Crystal  System  Method  Remark  Result
amorphous In-Zn oxide (In:Zn = 2:1)  O atom (bonded to 4 In and 1 Zn; 2.26 Å from the defect) at an O vacancy (charge +2; the missing O was bonded to 3 In; nearest metals In at 1.9 Å, In at 2.2 Å, In at 2.5 Å, In at 3.0 Å and In at 3.2 Å)  LAK on r²SCAN geometries  such values missed their lab check; a learned potential made the glass  nuclear quadrupole coupling constant C_Q of ¹⁷O 1.71 MHz
amorphous ternary oxide containing indium and gallium in a mole ratio of 2 to 1  O atom (bonded to 1 In and 2 Ga; 2.53 Å from the defect) at an O vacancy (charge +2; the missing O was bonded to 3 In and 1 Ga; nearest metals Ga at 1.8 Å, In at 2.1 Å, In at 2.1 Å, In at 2.6 Å and Ga at 3.8 Å)  LAK on r²SCAN geometries  such values missed their lab check; a learned potential made the glass; includes a lasting rearrangement of the glass  nuclear quadrupole coupling constant C_Q of ¹⁷O 3.56 MHz
amorphous ternary oxide containing gallium and zinc in a mole ratio of 1 to 5  O atom (bonded to 4 Zn; 3.88 Å from the defect) at interstitial H (charge -1; as a hydroxyl; nearest metals Zn at 2.4 Å, Ga at 2.4 Å, Zn at 2.5 Å, Zn at 2.7 Å and Zn at 2.7 Å)  HSE06 on r²SCAN geometries  such values missed their lab check; a learned potential made the glass; metals trap two of the electrons, and in HSE06 such forms are almost never as stable as charge +1; includes a lasting rearrangement of the glass  nuclear quadrupole coupling constant C_Q of ¹⁷O 1.62 MHz
amorphous In-Ga-Zn oxide (In:Ga:Zn = 1:4:1)  O atom (bonded to 3 Ga; 3.74 Å from the defect) at interstitial H (charge +1; as a hydroxyl; nearest metals Ga at 2.4 Å, Ga at 2.4 Å, Ga at 2.8 Å, Zn at 3.0 Å and Ga at 3.1 Å)  r²SCAN  such values missed their lab check; a learned potential made the glass  nuclear quadrupole coupling constant C_Q of ¹⁷O 5.25 MHz; η (EFG) 0.34
amorphous ternary oxide containing indium and zinc in a mole ratio of 1 to 5  O atom (bonded to 2 In and 3 Zn; 3.71 Å from the defect) at an O vacancy holding two H (charge +2; as one H on metal and a hydroxyl; the missing O was bonded to 2 In and 2 Zn; nearest metals Zn at 1.8 Å, In at 2.4 Å, In at 2.4 Å, Zn at 2.8 Å and Zn at 3.6 Å)  r²SCAN  such values missed their lab check; a learned potential made the glass  nuclear quadrupole coupling constant C_Q of ¹⁷O -1.36 MHz; η (EFG) 0.83
amorphous ternary oxide containing indium and zinc in a mole ratio of 5 to 1  O atom (bonded to 2 In and 2 Zn; 2.88 Å from the defect) at interstitial H (charge -1; as a hydroxyl; nearest metals Zn at 2.2 Å, In at 2.4 Å, In at 2.5 Å, In at 2.7 Å and In at 3.1 Å)  LAK on r²SCAN geometries  such values missed their lab check; a learned potential made the glass; the structure isn't a minimum in HSE06; it may ionize in a larger cell; metals trap two of the electrons, and in HSE06 such forms are almost never as stable as charge +1; includes a lasting rearrangement of the glass  nuclear quadrupole coupling constant C_Q of ¹⁷O 1.69 MHz
amorphous In-Ga-Zn oxide (In:Ga:Zn = 1:3:2)  O atom (bonded to 1 In, 1 Ga and 2 Zn; 3.44 Å from the defect) at an O vacancy (charge 0; the missing O was bonded to 1 In and 2 Zn; nearest metals Zn at 1.8 Å, In at 1.8 Å, Zn at 1.8 Å, In at 3.4 Å and In at 3.4 Å)  LAK on r²SCAN geometries  such values missed their lab check; a learned potential made the glass  nuclear quadrupole coupling constant C_Q of ¹⁷O 2.40 MHz
amorphous ternary oxide containing indium and gallium in a mole ratio of 1 to 5  O atom (bonded to 1 In and 3 Ga; to 1 In and 2 Ga without the defect; 2.57 Å from the defect) at interstitial H (charge -1; as H on metal; nearest metals Ga at 1.5 Å, Ga at 2.3 Å, Ga at 2.9 Å, Ga at 3.3 Å and In at 3.4 Å)  LAK on r²SCAN geometries  such values missed their lab check; a learned potential made the glass; usually not the lowest form at this charge  nuclear quadrupole coupling constant C_Q of ¹⁷O 4.27 MHz
amorphous In-Ga-Zn-O (In:Ga:Zn = 2:3:1)  O atom (bonded to 1 In, 2 Ga and 1 Zn; 3.02 Å from the defect) at interstitial H (charge +1; as a hydroxyl; nearest metals Ga at 2.4 Å, Ga at 2.5 Å, Ga at 2.6 Å, In at 2.8 Å and Zn at 2.8 Å)  r²SCAN  such values missed their lab check; a learned potential made the glass  nuclear quadrupole coupling constant C_Q of ¹⁷O 3.22 MHz; η (EFG) 0.42
amorphous In-Ga-Zn-O (In:Ga:Zn = 3:1:1)  O atom (bonded to 4 In; 3.22 Å from the defect) at interstitial H (charge -1; as a hydroxyl; nearest metals Zn at 2.5 Å, Ga at 2.7 Å, In at 2.7 Å, Zn at 2.7 Å and In at 2.9 Å)  r²SCAN  such values missed their lab check; a learned potential made the glass; it may ionize in a larger cell; metals trap two of the electrons, and in HSE06 such forms are almost never as stable as charge +1  nuclear quadrupole coupling constant C_Q of ¹⁷O 2.09 MHz; η (EFG) 0.56
amorphous Ga-Zn oxide (Ga:Zn = 2:1)  O atom (bonded to 2 Ga and 1 Zn at 1.82 to 1.96 Å), defect-free, quenched sample 6  LAK on r²SCAN geometries  such values missed their lab check; a learned potential made the glass  nuclear quadrupole coupling constant C_Q of ¹⁷O 5.49 MHz
amorphous In-Ga oxide (In:Ga = 1:2)  O atom (bonded to 3 In and 1 Ga at 1.88 to 2.51 Å), defect-free, quenched sample 3  r²SCAN with semicore states  such values missed their lab check; a learned potential made the glass; the sign means little, as η is near 1  nuclear quadrupole coupling constant C_Q of ¹⁷O -1.92 MHz
amorphous form of InGaZnO₄  O atom (bonded to 3 Ga; 3.34 Å from the defect) at interstitial H (charge -1; as a hydroxyl; nearest metals Ga at 2.6 Å, Ga at 2.7 Å, In at 2.9 Å, Ga at 3.0 Å and Ga at 3.4 Å)  HSE06 on r²SCAN geometries  such values missed their lab check; a learned potential made the glass; metals trap two of the electrons, and in HSE06 such forms are almost never as stable as charge +1; includes a lasting rearrangement of the glass  nuclear quadrupole coupling constant C_Q of ¹⁷O 5.70 MHz
amorphous ternary oxide containing gallium and zinc in a mole ratio of 1 to 2  O atom (bonded to 3 Ga; 3.09 Å from the defect) at interstitial H (charge -1; as H on metal; nearest metals Zn at 1.6 Å, Zn at 1.7 Å, Ga at 2.7 Å, Zn at 3.0 Å and Ga at 3.5 Å)  LAK on r²SCAN geometries  such values missed their lab check; a learned potential made the glass; usually not the lowest form at this charge; includes a lasting rearrangement of the glass  nuclear quadrupole coupling constant C_Q of ¹⁷O 5.43 MHz
amorphous Ga-Zn oxide (Ga:Zn = 1:1)  O atom (bonded to 1 Ga and 3 Zn; 3.04 Å from the defect) at an O vacancy (charge 0; the missing O was bonded to 2 Ga and 1 Zn; nearest metals Ga at 1.5 Å, Ga at 1.7 Å, Zn at 2.5 Å, Ga at 3.5 Å and Ga at 3.8 Å)  r²SCAN  such values missed their lab check; a learned potential made the glass  nuclear quadrupole coupling constant C_Q of ¹⁷O 2.17 MHz; η (EFG) 0.35
amorphous ternary oxide containing gallium and zinc in a mole ratio of 5 to 1  O atom (bonded to 3 Ga at 1.86 to 1.98 Å), defect-free, quenched sample 4  r²SCAN with semicore states  such values missed their lab check; a learned potential made the glass  nuclear quadrupole coupling constant C_Q of ¹⁷O 6.12 MHz
amorphous In-Ga-Zn oxide (In:Ga:Zn = 3:2:1)  O atom (bonded to 1 In, 1 Ga and 1 Zn at 1.84 to 2.07 Å), defect-free, quenched sample 6  r²SCAN with semicore states  such values missed their lab check; a learned potential made the glass  nuclear quadrupole coupling constant C_Q of ¹⁷O 3.79 MHz
amorphous In-Ga-Zn oxide (In:Ga:Zn = 2:1:3)  O atom (bonded to 1 In, 1 Ga and 2 Zn; 2.86 Å from the defect) at an O vacancy holding one H (charge -1; as H on metal; the missing O was bonded to 1 In, 1 Ga and 1 Zn; nearest metals Zn at 1.7 Å, Ga at 1.7 Å, In at 2.3 Å, In at 2.8 Å and Zn at 3.2 Å)  LAK on r²SCAN geometries  such values missed their lab check; a learned potential made the glass; it may ionize in a larger cell; metals trap two of the electrons, and in HSE06 such forms are almost never as stable as charge +1; the sign means little, as η is near 1  nuclear quadrupole coupling constant C_Q of ¹⁷O 1.52 MHz
amorphous ternary oxide containing indium and zinc in a mole ratio of 1 to 2  O atom (bonded to 1 In and 3 Zn; 3.35 Å from the defect) at an O vacancy (charge 0; the missing O was bonded to 2 In and 2 Zn; nearest metals In at 1.8 Å, Zn at 1.8 Å, Zn at 2.5 Å, In at 2.7 Å and Zn at 3.1 Å)  HSE06 on r²SCAN geometries  such values missed their lab check; a learned potential made the glass; the sign means little, as η is near 1  nuclear quadrupole coupling constant C_Q of ¹⁷O -2.10 MHz
amorphous In-Ga-Zn oxide (In:Ga:Zn = 1:1:2)  O atom (bonded to 2 In and 2 Zn; 3.05 Å from the defect) at an O vacancy holding two H (charge +2; as one H on metal and a hydroxyl; the missing O was bonded to 1 In, 1 Ga and 2 Zn; nearest metals Zn at 2.0 Å, Zn at 2.0 Å, In at 2.2 Å, Ga at 2.4 Å and Zn at 3.4 Å)  HSE06 on r²SCAN geometries  such values missed their lab check; a learned potential made the glass  nuclear quadrupole coupling constant C_Q of ¹⁷O -2.86 MHz
amorphous form of Ga₂O₃  O atom (bonded to 3 Ga at 1.79 to 1.92 Å), defect-free, quenched sample 5  r²SCAN with semicore states  such values missed their lab check; a learned potential made the glass  nuclear quadrupole coupling constant C_Q of ¹⁷O 4.54 MHz